Computed values

Q: What does r2SCAN, for the best-conducting or the mean polarisation give for Co3GeSi5 (space group P-3m1) (remark: above a zero of ε1 at 1.89 eV that is too damped to count)?
A: The first plasmon energy Ep (best-conducting or mean polarisation) is 21.89 eV.